DFT results

compound	case	theory	remark	calculated ⟨E⟩ of the 3rd-lowest majority-spin impurity band in the gap w.r.t. the valence band top [eV]	calculated bottom of the third-lowest majority-spin impurity band in the gap (above the valence band edge) [eV]	calculated top of the third-lowest majority-spin impurity band in the gap (above the valence band edge) [eV]	f_occ of the third-lowest majority-spin impurity band in the gap [%]	share on Cd of the third-lowest majority-spin impurity band in the gap [%]	share on Cd's neighbors of the third-lowest majority-spin impurity band in the gap [%]
4H-SiC:Cd (P63mc, [Cd] = 1.3×10²¹ cm⁻³, 2.78% of C sites)	uncharged dopants in a regular array, each on a hexagonal site next to 4 silicon atoms, r2SCAN lattice as before doping, 3m symmetry at the dopant, SOC ignored	LAK on r²SCAN geometries	not checked against measurements; another form is close in energy, and other methods may prefer it	2.49	2.13	2.73	30	28	29